Simulation summary

Neutral antisite P on the B sublattice in tetragonal LaCo2BP (#107) (cell size N_atoms = 25) was studied in r2SCAN-L, where its density of states within about 0.4 eV of the Fermi level equals 0.678 states/eV per atom. Within r2SCAN+SOC, the (100) face of orthorhombic CaRuGa2 (#62) (11.0-Å-thick slab) is found to have a density of states within about 0.2 eV of the Fermi level of 0.474 states/eV per atom. Within r2SCAN, a neutral Cd vacancy defect in monoclinic Rb2Cd2OSe2 (#12) (cell size N_atoms = 28) (remark: doubtful: the moment doesn't fit the electron count, so bands are partly filled on this k-mesh) is found to have a calculated widest gap near the Fermi level of 1.793 eV and a calculated gap between filled and empty levels of 0.000 eV. Within LDA, tetragonal PdPtSi (#129) is found to have a density of states within about 0.4 eV of the Fermi level of 0.223 states/eV per atom. A neutral I vacancy (site 2 of 2) in I (P2/c) (32-atom cell) was studied in HSE06+D3(BJ), where its net spin moment of the cell equals 1 μB and its largest spin moment on one atom equals 0.197 μB. Within HSE06, a neutral Zn interstitial in Cd5ZnS5Te (P3m1) (36-atom cell, from the pure elements) (remark: doubtful: it includes the strain energy of another functional's geometry) is found to have a formation energy of 1.85 eV. A B-on-Hg substitution in cinnabar-type HgSe (#154) (dopant: B, 16.7%) was studied in r2SCAN+D3(BJ), where its mean distance from the doped site to its 2 nearest neighbours equals 1.810 Å and its change in volume per atom equals -2.112 %. monoclinic ordered Mg2.5Zn0.5In (#12) was studied in HSE06, where its density of states within about 0.4 eV of the Fermi level equals 0.334 states/eV per atom. Within rev-vdW-DF2, a neutral Ga vacancy defect (site 3 of 3) in orthorhombic Sc2RhGa8 (#65) (cell size N_atoms = 33) is found to have a density of states within about 0.4 eV of the Fermi level of 0.367 states/eV per atom. The (110) face of tetragonal ZrV4Ru5 (#123) (4.2-Å-thick slab) was studied in PBEsol, where its work function equals 4.50 eV. Within LDA, Sc2BiSbO8 (Cmmm) is found to have a hole mass (harmonic mean over directions) of 1.629 m_e. The (110) face of triclinic Au13Cu2 (#2) (7.9-Å-thick slab) was studied in SG4, where its density of states within about 0.2 eV of the Fermi level equals 0.286 states/eV per atom. A Br-on-Cl substitution in cubic Tl2ReCl6 (#225) (1 in every 24 substituted) was studied in TASK (remark: not the ground state), where its net spin moment of the cell equals 11.99 μB and its largest spin moment on one atom equals 2.730 μB. A (110)-oriented slab of MnFe2PdNi2 (about 7 Å thick, orientation given in the ordered crystal's axes, with vanadium in place of the outermost manganese) was studied in r2SCAN (remark: doubtful), where its spin polarisation near the Fermi level equals -28.89 %. monoclinic Bi2InSbSTe5 (#6) was studied in r2SCAN+D3(BJ), where its volume equals 32.1 Å³ per atom. Au5Cu4 (I4/mmm) was studied in SevenNet-0 (machine-learned potential), where its shear modulus (Hill average) equals 19.59 GPa, its Young's modulus (Hill average) equals 56.16 GPa, its elastic constant C11 equals 159.1 GPa, its elastic constant C12 equals 130.3 GPa, its elastic constant C13 equals 134.5 GPa and its elastic constant C33 equals 150.9 GPa. A neutral Ru vacancy defect in cubic ScNbRuRh (#216) (32 atoms per supercell, pure elements as reference) was studied in LDA (remark: doubtful: it includes the strain energy of another functional's geometry), where its formation energy equals 1.71 eV. Within PBEsol, Co2AuSe4 (I41/amd) is found to have a lattice constant a of 7.136 Å and a lattice constant c of 10.08 Å. Within r2SCAN, a Pb-on-Sn substitution in triclinic FrSnTe3 (#2) (1 in every 6 substituted) is found to have a substitution energy of 0.29 eV. Within PET-OMat-S (machine-learned potential), a neutral Al vacancy defect (site 3 of 3) in orthorhombic Ni6GaAl5 (#65) (36 atoms per supercell, pure elements as reference) is found to have a formation energy of 2.51 eV. Within SevenNet-0 (machine-learned potential), tetragonal Sc3Co2Pd (#123) is found to have a formation energy of -0.58 eV per atom. Y2Zn8InGa (Immm) was studied in LDA (remark: doubtful: it includes the strain energy of another functional's geometry), where its energy of mixing from YZn4Ga and YZn4In in the Cmmm structure equals 3.546 meV/atom. The (110) face of tetragonal Pt2Au (#139) (4.0-Å-thick slab) was studied in HSE06, where its calculated band gap equals 0.00 eV. Neutral antisite Si on the Sn sublattice (site 1 of 2) in tetragonal ordered Si0.5Ge0.1Sn0.4 (#119) (30 atoms per supercell, pure elements as reference) was studied in PET-MAD-S 1.6 (machine-learned potential), where its formation energy equals -0.16 eV. Within PBEsol, a (001)-oriented slab of CdHfF6 (roughly 8 Å in thickness, outermost F sites occupied by H) is found to have an ionization potential of 6.96 eV. Within r2SCAN, an Y-on-La substitution in rhombohedral LaCoO3 (1 in every 8 substituted) is found to have a substitution energy of 0.09 eV. Within HSE06+D3(BJ), a neutral Sc vacancy defect (next to 3 Se and 3 Te) in triclinic ScSbSe2Te (#1) (40 atoms per supercell, pure elements as reference) (remark: doubtful: it includes the strain energy of another functional's geometry) is found to have a formation energy of 6.02 eV. Within r2SCAN, orthorhombic YZn2Ge2 (#63) is found to have a volume of 18.4 Å³ per atom. cubic Ba2FeBiO6 (#225) was studied in MACE-MPA-0 (machine-learned potential) (remark: not the ground state), where its shear modulus (Hill average) equals 63.39 GPa, its Young's modulus (Hill average) equals 160.8 GPa, its elastic constant C11 equals 186.7 GPa, its elastic constant C12 equals 80.08 GPa, its elastic constant C44 equals 71.18 GPa and its Poisson's ratio (Hill average) equals 0.268. Within TASK, an In-on-Ge substitution (site 3 of 3) in monoclinic PbGe4O9 (#5) (1 in every 8 substituted) is found to have a calculated widest gap near the Fermi level of 4.407 eV and a calculated gap between filled and empty levels of 0.079 eV. Within MACE-MPA-0 (machine-learned potential), the (110) surface of SrY4Rh5 (P4/mmm) (7.2 Å film) is found to have a surface energy of 1.03 J/m². Within SCAN+rVV10, Co2NiCu3 (P3m1) (remark: doubtful: it includes the strain energy of another functional's geometry) is found to have a formation energy of 0.07 eV per atom.